First-principles data

According to rev-vdW-DF2, CH$_{3}$NHC adsorbed on the W(110) surface has a shortest bond from adsorbate C to surface W of 2.06 Å, a shortest bond from adsorbate N to surface W of 2.30 Å, a longest C-N bond length within the adsorbate of 1.47 Å, a N-H bond length within the adsorbate of 1.02 Å and a C-H bond length within the adsorbate of 1.10 Å.